compound	case	functional	remark	Ru 3d5/2 binding energy shift relative to the substrate peak [eV]
bare RuAl(110)	surface Ru atom (bonded to 6 Al and 4 Ru, and to N of the adsorbate; 0.3 Å above the adsorbate-free surface's top heavy atom; one of 2 alike) beside intact adsorbed ZrCp(NMe2)3, coverage 1.00 per nm²	RPBE ΔSCF on r2SCAN+rVV10 geometries	its lab check passed, but had no case like this	0.28